Calculated properties

1. MeCHO adsorbed on amorphous SiO2 with 4.1 Si-CH3 per nm², coverage 0.69 per nm², intact: rev-vdW-DF2//r2SCAN+rVV10 (remark: not checked against measurements; one small patch, and a learned potential made the glass; at best metastable, as a reacted form is lower in r2SCAN+rVV10) adsorption energy (negative if bound) -0.45 eV
2. SiMe3(NHSiMe3) adsorbed on Si(111), with one CH3 on each top Si atom, coverage 0.87 per nm², intact: rev-vdW-DF2//r2SCAN+rVV10 (remark: not checked against measurements) adsorption energy (negative if bound) -0.41 eV
3. MeCpH adsorbed on hydroxylated α-Al2O3(0001), with 15.3 bridging OH per nm², coverage 0.73 per nm², intact: rev-vdW-DF2//r2SCAN+rVV10 (remark: not checked against measurements) adsorption energy (negative if bound) -0.58 eV
4. thiophene adsorbed on fluorinated monoclinic HfO2(-111), with 18.3 F per nm², coverage 0.76 per nm², intact: HSE06-D3//r2SCAN+rVV10 (remark: not checked against measurements; the surface is metastable, as it has a lower form; a bond of the surface opens) adsorption energy (negative if bound) -0.75 eV